DFT results

Task: estimate the PET-OMAD-S (machine-learned potential) result for AuSnBi (space group F4̄3m).
Answer: lowest optical phonon at the zone centre (negative if imaginary) 83.32 cm⁻¹

Q: What does GGA-PBEsol give for Ag₂Zn₂TeO₆ (space group C2/m) (at 16 GPa)?
A: The lowest optical phonon at the zone centre (negative if imaginary) is 24.98 cm⁻¹.

Task: estimate the PET-OMAD-S+D3(BJ) (machine-learned potential) result for SO₂ (sulphur dioxide) (space group Aea2) (at 1 GPa).
Answer: lowest optical phonon at the zone centre (negative if imaginary) 65.24 cm⁻¹

Q: What does r²SCAN give for Ge₃Si₅ (space group R3m)?
A: The lowest optical phonon at the zone centre (negative if imaginary) is 72.04 cm⁻¹.

Q: What does r²SCAN give for GaAlB₂P₄ (space group Amm2)?
A: The lowest optical phonon at the zone centre (negative if imaginary) is 113.4 cm⁻¹.

Task: estimate the HSE result for La₄NiAl₃ (space group Pmm2) (lattice parameters set to La₄NiGa₃ values).
Answer: lowest optical phonon at the zone centre (negative if imaginary) -31.26 cm⁻¹

Task: estimate the GGA-PBEsol result for Zn₇Se₂Te₅ (space group R3m).
Answer: lowest optical phonon at the zone centre (negative if imaginary) 24.41 cm⁻¹

Q: What does PET-OMAD-S (machine-learned potential) give for Lu₄SnC₂Sb (space group P6̄m2) (lattice parameters set to Sc₄SnC₂Sb values)?
A: The lowest optical phonon at the zone centre (negative if imaginary) is 49.61 cm⁻¹.

Task: estimate the DFT-LDA result for Cs₂YbCl₄ (space group I4/mmm) (biaxially strained by -0.75% in the (001) plane).
Answer: lowest optical phonon at the zone centre (negative if imaginary) 42.90 cm⁻¹

Q: What does PET-OMAD-S (machine-learned potential) give for HfZrRu₂Sb₂ (space group P4̄m2)?
A: The lowest optical phonon at the zone centre (negative if imaginary) is 73.37 cm⁻¹.

Q: What does GGA-PBEsol give for LaCu₂Zn₂ (space group I4/mmm) (biaxially strained by +2% in the (110) plane)?
A: The lowest optical phonon at the zone centre (negative if imaginary) is 88.96 cm⁻¹.

Task: estimate the PET-OMat-S (machine-learned potential) result for CsK₄Cl₅ (space group Immm).
Answer: lowest optical phonon at the zone centre (negative if imaginary) 38.02 cm⁻¹

Task: estimate the GGA-PBEsol result for NaO3 (space group P21) (at 10 GPa) (remark: doubtful: the cells may differ in a second way, such as a distortion that only some of them made, so their differences needn't come from the stated change).
Answer: lowest optical phonon at the zone centre (negative if imaginary) 121.0 cm⁻¹

Q: What does r²SCAN give for InGaB₂P₄ (space group Amm2)?
A: The lowest optical phonon at the zone centre (negative if imaginary) is 64.71 cm⁻¹.

Q: What does GGA-PBEsol give for BaLa₂O₄ (space group Fd3̄m)?
A: The lowest optical phonon at the zone centre (negative if imaginary) is 68.38 cm⁻¹, the mean electronic relative permittivity is 4.039, the mean lattice thermal conductivity at 300 K is 7.391 W/(m K), the mean lattice thermal conductivity at 300 K with a single isotope of each element is 7.402 W/(m K), the long-wavelength refractive index (mean over directions) is 2.010 and the birefringence (extraordinary less ordinary index) is 0.000.

Q: What does GGA-PBEsol give for TiCuCoAl (space group F4̄3m) (lattice parameters set to TiIrCoAl values)?
A: The lowest optical phonon at the zone centre (negative if imaginary) is 102.4 cm⁻¹.

Task: estimate the r²SCAN result for Pb₃Sn₃SeS₅ (space group Cm) (biaxially strained by -0.75% in the (100) plane).
Answer: lowest optical phonon at the zone centre (negative if imaginary) 41.21 cm⁻¹

Task: estimate the r²SCAN result for Ge₅Sn (space group I4̄m2).
Answer: lowest optical phonon at the zone centre (negative if imaginary) 62.32 cm⁻¹, mean lattice thermal conductivity at 300 K 28.91 W/(m K), lattice thermal conductivity across the c axis at 300 K 31.16 W/(m K), lattice thermal conductivity along the c axis at 300 K 24.42 W/(m K) and mean lattice thermal conductivity at 300 K with a single isotope of each element 31.75 W/(m K)

Task: estimate the GGA-PBEsol result for stannite silver zinc tin sulfide (biaxially strained by +1% in the (110) plane).
Answer: lowest optical phonon at the zone centre (negative if imaginary) 46.51 cm⁻¹

Task: estimate the bond-order (force field) result for CdSe (cadmium selenide) (space group P4₂/mnm).
Answer: lowest optical phonon at the zone centre (negative if imaginary) 23.16 cm⁻¹

Q: What does GGA-PBEsol give for TiZrGe₂Si₂ (space group F222)?
A: The lowest optical phonon at the zone centre (negative if imaginary) is 113.5 cm⁻¹, the electron-phonon coupling constant λ is 0.339 and the electrons' mean free path at 300 K is 9.947 nm.

Q: What does PET-MAD-S 1.6 (machine-learned potential) give for HfTaNb₄N₆ (space group P6̄m2)?
A: The lowest optical phonon at the zone centre (negative if imaginary) is 68.39 cm⁻¹.

Task: estimate the MACE-MPA-0 (machine-learned potential) result for PbSe₂ (lead diselenide) (space group Pa3̄).
Answer: lowest optical phonon at the zone centre (negative if imaginary) 18.36 cm⁻¹

Task: estimate the GGA-PBEsol result for MgZnSSe (space group R3m) (at 1 GPa).
Answer: lowest optical phonon at the zone centre (negative if imaginary) 36.98 cm⁻¹, mean electronic relative permittivity 5.562, long-wavelength refractive index (mean over directions) 2.358 and birefringence (extraordinary less ordinary index) -0.051